formula & space group & system & theory & remark & result \\
\hline
WMo3S8 & P-6m2 & - & TASK & - & hole mass (harmonic mean over directions) 0.733 m_e \\
Pt2 S7 Se1 Sn2 & No. 156 & - & PBE+D3(BJ) & - & hole mass (harmonic mean over directions) 1.263 m_e \\
Ca3 Cl3 P1 & No. 221 & - & rSCAN & - & hole mass (harmonic mean over directions) 0.490 m_e \\
Al8 As10 Ga1 In1 & No. 8 & -2% biaxial strain in the (100) plane & GGA-PBE & - & hole mass (harmonic mean over directions) 0.231 m_e; energy relative to the unstrained cell 8.314 meV/atom; mean in-plane stress, positive in tension -2.806 GPa \\
MgGeZn2O4 & Ima2 & - & GGA-PBEsol & - & hole mass (harmonic mean over directions) 2.224 m_e \\
H2 Li2 O1 S1 & No. 6 & - & r²SCAN+rVV10 & doubtful & hole mass (harmonic mean over directions) 0.752 m_e \\
As3 Hg1 Li1 O6 & No. 146 & - & GGA-PBEsol & - & hole mass (harmonic mean over directions) 1.473 m_e; shear modulus (Hill average) 11.04 GPa; Young's modulus (Hill average) 28.51 GPa; elastic constant C11 41.02 GPa; elastic constant C12 22.51 GPa \\
Cd1 O4 Zn3 & No. 12 & - & GGA-PBEsol & doubtful & hole mass (harmonic mean over directions) 0.736 m_e \\